[transition-state theory on rev-vdW-DF2//r2SCAN+rVV10] amorphous SiO2 with 4.1 OH/nm², methoxo(methyl)bis(methylcyclopentadienyl)hafnium adsorbed on a full inhibitor layer of (dimethylamino)trimethylsilane (bound by SiMe3(NMe2) + H* → SiC3H9* + C2H7N; 2.8 per nm²), in-plane cell area 1.45 nm² (remark: not checked against measurements; one patch of a glass that a learned potential made; the slab has a lower form; with estimated vibrations): log10 of the first-order rate constant for molecular desorption in s⁻¹ at 150 °C = 12.6